According to HSE03, Cs₂LiLuCl₆ (Fm3̄m) (at 1.5 GPa) has a theoretical smallest direct gap of 6.397 eV.